Simulation summary

compound	space group	system	functional	remark	result
atomic O adsorbed on Ni/Si-terminated NiSi(111) precovered with 10.4 O per nm²	-	1.16 nm² cell	rev-vdW-DF2	the surface itself rearranges; the layer rearranges into a lower form than its reference; the layer has a lower arrangement that the search missed; the search may have missed a lower arrangement of the layer; may include a further rebuilding of the surface	net charge of the adsorbed species by Bader analysis -1.62 e; adsorbate-induced work function change 0.00 eV; highest unscaled harmonic adsorbate frequency ω_max 926 cm-1
alpha-quartz SiO2	P3221	Ge on Si's site next to a vacancy of O, charge +1, spin 1/2, about C1 symmetry, nucleus: Si with 4 O at 1.61 to 1.62 Å, 3.11 Å from the atom with the most spin	DD-PBE0 on HSE06 geometries	this charge is never the stable one; the isotropic part lacks core polarization	isotropic HFCC of ²⁹Si -26.0 MHz; silicon-29 dipolar hyperfine coupling constant (A∥ − A_iso)/2 -2.24 MHz
oxygen vacancy in amorphous In–Ga–Zn–O (In:Ga:Zn = 1:1:4)	-	156-atom sample no. 2	HSE06 (relaxed in HSE06)	a learned potential made the glass; not checked against measurements; the RPA puts such levels lower in energy; corrected for the glass's own relaxation	defect level +2/0 below E_C (positive = below the CBM), with each charge state at its minimum-energy site -0.36 eV
the gas-phase dissociation Hf(NEtMe)4 → Hf(NEtMe)3 + NEtMe	-	-	B2GP-PLYP-D3(BJ)//ωB97X-D3(BJ)	not checked against measurements	D_0 4.21 eV